DFT results

DFT-r2SCAN run on (101)-oriented Ti5Si4 surface (space group No. 92) finished: E_surf = 2.1 J m⁻²
DFT-r2SCAN run on NbPt (space group Pmmm), (016) surface finished: E_surf = 2.0 J m⁻²
DFT-r2SCAN run on (20-1)-oriented Sc4Hf3O12 surface (space group No. 2) finished: E_surf = 1.2 J m⁻²
DFT-r2SCAN run on PbSb2O6-type SrSb2O6 (space group P-31m), (0001) surface, another cut (remark: may be polar) finished: E_surf = 2.2 J m⁻²
DFT-r2SCAN run on (0001)-oriented Pd12Ag6Tl surface (space group No. 148) finished: E_surf = 1.2 J m⁻²
DFT-PBEsol run on (21-31)-oriented La3Mg3Ni2Ga surface (space group No. 189), spin-unpolarized finished: E_surf = 1.0 J m⁻²
DFT-r2SCAN run on (102)-oriented LaNiInH2 surface (space group No. 38), spin-unpolarized finished: E_surf = 0.8 J m⁻²
DFT-r2SCAN run on (102)-oriented Rh2TiAl surface (space group No. 139) finished: E_surf = 2.3 J m⁻²
DFT-r2SCAN run on (110)-oriented Na4SiO4 surface (space group No. 114) finished: E_surf = 0.4 J m⁻²
r2SCAN+rVV10 run on (112)-oriented AgZnGaTe3 surface (space group No. 8) finished: E_surf = 0.4 J m⁻²
DFT-r2SCAN run on (001)-oriented Rb17CuC18O18N18 surface (space group No. 5) finished: E_surf = 0.2 J m⁻²
DFT-r2SCAN run on (01-12)-oriented Ni4Ga2Ge5 surface (space group No. 166), spin-unpolarized finished: E_surf = 0.9 J m⁻²
r2SCAN+rVV10 run on (100)-oriented orthorhombic CsPbBr3 surface (space group No. 62) (remark: perhaps lowered by a distortion) finished: E_surf = 0.2 J m⁻²
DFT-r2SCAN run on KLiCe2O5 (space group I4/mcm), (112) surface finished: E_surf = 0.8 J m⁻²
DFT-r2SCAN run on (010)-oriented TiSi surface (space group No. 63) finished: E_surf = 2.0 J m⁻²
DFT-r2SCAN run on (20-3)-oriented LiZn5Ti12O30 surface (space group No. 8) (remark: may be polar) finished: E_surf = 0.9 J m⁻²
r2SCAN+rVV10 run on (211)-oriented Ba2PdGeO6 surface (space group No. 225) finished: E_surf = 1.1 J m⁻²
DFT-r2SCAN run on (11-1)-oriented Hf2NbC2 surface (space group No. 15) finished: E_surf = 2.4 J m⁻²
DFT-r2SCAN run on (10-17)-oriented La2SnTe surface (space group No. 166) finished: E_surf = 0.7 J m⁻²
DFT-r2SCAN run on (102)-oriented ordered LaGa0.5Al0.5N2 surface (space group No. 82) finished: E_surf = 1.2 J m⁻²
DFT-r2SCAN run on (10-13)-oriented wurtzite AlSb surface finished: E_surf = 0.7 J m⁻²
DFT-r2SCAN run on (111)-oriented B20 CoGe surface (space group No. 198) finished: E_surf = 1.4 J m⁻²
r2SCAN+rVV10 run on (21-30)-oriented ordered CaTe0.5Se0.5 surface (space group No. 194) finished: E_surf = 0.8 J m⁻²
r2SCAN+rVV10 run on Na2SnGeP2 (space group Pmn21), (110) surface finished: E_surf = 0.7 J m⁻²